Q: What does rev-vdW-DF2 give for the band of the symmetric Mo-C stretch of CH bonded to two C and two Mo (mixed with the Mo-C stretch of CH bonded to two C and Mo; skeletal bend at CH bonded to two C and two Mo; one mode per cell) at the reacting site after the step RuCp2 → Ru(C5H5)* + C5H5* on clean Mo(110) (computational cell 1.1 nm² in area) (remark: not checked against measurements; the product may have lower forms)?
A: The per-cell infrared absorption intensity for light polarized normal to the surface is 0.1 km/mol.

Task: estimate the rev-vdW-DF2 result for the reaction 3 WOF4(g) + 3 CO(g) → W(s) + 2 WF6(g) + 3 CO2(g) (remark: this method missed its lab check, putting depositions too far uphill).
Answer: electronic energy change of the reaction, ΔE -1.59 eV, Gibbs free energy change at 200 °C for gaseous reactants and products each at 1 bar -0.19 eV, Gibbs free energy change at 300 °C for gaseous reactants and products each at 1 bar 0.05 eV and Gibbs free energy change at 400 °C for gaseous reactants and products each at 1 bar 0.30 eV

When ZnSe (F-43m) is measured, a = 5.668 Å (300 K).
Task: estimate the DFT (r2SCAN) result for ZnSe (space group F-43m, cubic).
Answer: cell parameter a 5.668 Å

Q: What does rev-vdW-DF2 give for a lone Pd adatom on bare wurtzite ZnO(10-10) (remark: the same calculation in r2SCAN+rVV10 missed its lab check on metal adatoms)?
A: The energy change on adsorbing an isolated atom on the surface (negative if bound) is -1.958 eV.

Q: What does r²SCAN on HSE06 geometries give for a complex of interstitial O and interstitial O in polar orthorhombic HfO<sub>2</sub> (space group Pca2<sub>1</sub>, orthorhombic) (defect charge -1, electron spin 1/2, point symmetry ~C1) (remark: this charge is never the stable one; the electron may be partly the host's own)?
A: The spin population summed over all Hf atoms is -0.01 electrons and the spin population summed over all O atoms is 1.01 electrons.

Q: What does r²SCAN+rVV10 give for the reaction Si-H + HBr → Si-Br + H2 of one molecule with one Si-H bond in a-Si:H supercell of composition H<sub>12</sub>Si<sub>108</sub> (hydrogen atomic fraction 10%) (one 1.5 Å Si–H bond chosen for a low-energy product, attacked Si bonded to 1 H and 3 Si, leaving H bonded to 1 Si) (remark: barely checked against measurements; a learned potential made the glass; some cells of the glass have a lower form; probably about 0.2 eV too low, to judge by coupled cluster on molecules)?
A: The E(TS) − E(free molecule) − E(empty glass) is 0.95 eV.

Q: What does HSE06 ΔSCF on r²SCAN+rVV10 geometries give for a Cl atom (bonded to Sn; Cl-Sn 2.33 Å; one of 3 alike) of intact adsorbed SnCl4 on α-cristobalite SiO2(101) with 2.4 OSiMe3 and 2.4 OH per nm² (coverage 0.61 per nm²) (remark: its lab check passed, but had no case like this; one of several forms of this termination)?
A: The Cl 2p3/2 binding energy (referenced to the vacuum level of the adsorbate-free surface, calibrated to one measured line) is 204.45 eV.

Task: estimate the optB88-vdW//rev-vdW-DF2 result for the surface reaction ScBr<sub>3</sub>(ads) → ScBr<sub>2</sub>(ads) + Br(ads) on ScSi(010) with mixed Sc/Si termination (c < a < b) (remark: the same calculation in rev-vdW-DF2 missed its lab check).
Answer: E<sub>a</sub> from the adsorbed reactant 0.66 eV and TS energy vs. gas-phase reactant -3.51 eV

Q: What does DFT (r2SCAN) give for Br on O's site in YAG (Y3Al5O12) (space group Ia-3d) (remark: this charge state isn't settled)?
A: The shortest Br–Al bond length, q = 0 is 2.29 Å and the off-center displacement of Br (charge state 0) is 0.30 Å.

Q: What does DFT (r2SCAN) give for a Zn atom (bonded to 4 O; 3.57 Å from the defect) at an O vacancy holding one H (charge +1; as H on metal; the missing O was bonded to 3 Ga; nearest metals Ga at 1.8 Å, Ga at 1.9 Å, Ga at 2.5 Å, Zn at 3.4 Å and Zn at 3.6 Å) in amorphous Ga-Zn-O with Ga:Zn = 1:2 (remark: not checked against measurements; a learned potential made the glass; includes a lasting rearrangement of the glass; without the cell's charged background, about 0.2 eV higher per unit of positive charge; with the core hole its sign may differ)?
A: The initial-state chemical shift of the Zn 1s binding energy from its mean in the defect-free film is -0.02 eV and the ΔE<sub>B</sub>(Zn 1s, initial state) with respect to the same site in the defect-free cell is -0.11 eV.

Q: What does r²SCAN ΔSCF give for F on O's site next to Hf on La's site in hexagonal La2O3 (space group P-3m1) (charge +2, on the O site with 6 La at 2.73 Å, atom: F with 5 La at 2.64 to 2.76 Å, 6 O at 2.96 to 3.19 Å and 1 Hf at 3.24 Å, part of the defect) (remark: such values missed their lab check, which had only other elements)?
A: The F 1s core-level binding energy shift relative to substitutional F on the O site in charge state +1 is -0.13 eV, the F 1s BE shift due to initial-state effects, relative to the F-on-O defect at q = +1 is -0.13 eV and the F 1s XPS shift due to final-state effects (referenced to fluorine substituting for oxygen in the +1 charge state) is 0.00 eV.

Q: What does LAK on r²SCAN geometries give for a Zn atom (bonded to 4 O; 3.15 Å from the defect) at an O vacancy with one H 2.5 Å away (charge -1; as H on metal; the missing O was bonded to 1 In and 3 Zn; the metals nearest to the vacant site are In at 1.6 Å, Zn at 1.8 Å, Zn at 1.8 Å, Zn at 2.1 Å and In at 3.4 Å) in amorphous In-Zn-O with In:Zn = 1:2 (remark: such values missed their lab check; a learned potential made the glass; it may ionize in a larger cell; metals trap two of the electrons, and in HSE06 such forms are almost never as stable as charge +1)?
A: The C_Q(⁶⁷Zn) is 16.4 MHz.